DFT results

With LDA on r²SCAN geometries, we obtain for slip by 1/2[110] on (001) in Pb in Fm-3m (remark: not checked against measurements) a unstable stacking fault energy (relaxed only along the normal) of 203 mJ/m².
Calculations on glide on (111) with slip vector 1/2[1-10] in SiC in F-43m, No. 216 (shuffle set, free-hole concentration of 10×10²⁰ cm⁻³) with DFT (r2SCAN) (remark: not checked against measurements) yield a unstable stacking fault energy (relaxed only along the normal) of 4064 mJ/m², a fraction of the slip at the energy's maximum (relaxed only along the normal) of 0.5 and a greatest restoring stress (relaxed only along the normal) of 43.35 GPa.